Computed values

LaFeSi3 [I4mm] (-4.5% uniaxial strain along [110]) was studied in DFT-r2SCAN, where its volume equals 16.5 Å³ per atom. Ba2MgAg3Sn4 [P-4m2] was studied in DFT-PBEsol, where its volume equals 26.2 Å³ per atom. RbCo3O6 [C2/m] (-1% biaxial strain in the (010) plane) was studied in SevenNet-l3i5 (machine-learned potential), where its volume equals 13.8 Å³ per atom. Within AM05, Co7Al [Fm-3m] (+2.25% biaxial strain parallel to (001)) is found to have a volume of 10.6 Å³ per atom.